Simulation summary

* Sr3Ca2As3 (P63/mcm): r2SCAN+rVV10 bulk modulus 43 GPa
* gallium titanium oxide (GaTi$_{3}$O$_{8}$) (P$\bar{1}$, no. 2): r2SCAN+U bulk modulus 210 GPa